Computed values

DFT (r2SCAN) gives RbMoSbO6 [#46] a self-trapped electron level depth of 1.57 eV, a self-trapping energy of the electron polaron of 0.67 eV and a self-trapping energy of a metal- or metalloid-centered electron polaron of 0.67 eV.
DFT (r2SCAN) predicts that α-Y2Si2O7 [P-1] has a hole polaron level depth (ε_pol − E_VBM) of 2.34 eV and a self-trapping energy E_ST of a hole of 0.99 eV.